Calculated properties

[the study of doping limits (r2SCAN+rVV10, against HSE06's band edges)] tetragonal Rb2CdSnTe4 [I-42m]: n-type pinning energy below the CBM = -0.32 eV
[learned potential, on a structure that it relaxed and DFT didn't] Ir2TaGa [I4/mmm], (112) surface: H adsorption energy from a machine-learned potential (geometry optimized with that potential, not DFT) = -0.45 eV
[r2SCAN+rVV10] Ca4PBr5 [C2/m]: magnetic moment = 0.00 μB/atom
[r2SCAN] Sc7O8 [Fm-3m], (100) surface: surface energy per unit area = 1.13 J m-2
[r2SCAN+rVV10] monoclinic Li3Ba3Sm2ScO9 [C2/c] (remark: 4f levels left out): computed electronic band gap = 3.40 eV
[r2SCAN+rVV10] Ba2La8Al2Sb2O3 [P4/mmm]: γ (most stable face and termination) = 0.47 J m-2, work function Φ for the most stable facet and termination = 1.92 eV
[r2SCAN] TiTaW6Hg [P4/nmm]: magnetic moment = 0.00 μB/atom
[r2SCAN] tetragonal NaCa14B5N15 [P4/m] (remark: the magnetic order is undecided): magnetic moment = 0.01 μB/atom
[PBEsol] hexagonal Laves phase WBe2: formation energy = -0.29 eV per atom
[r2SCAN] monoclinic Pt4CuAl [C2/m]: volume = 14.4 Å3/atom
[r2SCAN] Cu2Ga [P-62m]: formation energy = -0.08 eV per atom
[r2SCAN] ScZr23N32 [Pm]: density = 6.20 g/cc, E_compound − E_competing phases = 26 meV atom⁻¹, energy of cohesion = 6.93 eV per atom, density of states at the Fermi level = 0.12 per eV per atom